hybrid DFT (HSE06) predicts that a freestanding sheet of ordered W0.5Mo0.5O3 has a computed smallest valence-to-conduction band gap at the same k-point of 1.889 eV.

PBE+D3(BJ) gives BVCSi in R3m a volume of 9.0 A^3/atom.